Simulation summary

N on Si's site with added H near the interface of pseudomorphic Si0.75Ge0.25 on Si(001), d_int = 7.9 Å (in Si0.75Ge0.25, from interface #1)
functional: HISS
remark: one site in one model; the passivant doesn't stay bonded at the defect; not checked against measurements
passivation energy ΔE_pass w.r.t. molecular H2 at EF − E_VBM = Eg/2 in Si0.75Ge0.25 (< 0 if exothermic): -0.50 eV